DFT results

Within DFT (r2SCAN), S at the (20-21)[1-210] symmetric tilt grain boundary in hcp Ru (1.39 solute atoms/nm²) (remark: this method missed its lab check) is found to have a segregation energy from its most stable site in bulk Ru (negative if bound) (most stable site) of -1.59 eV.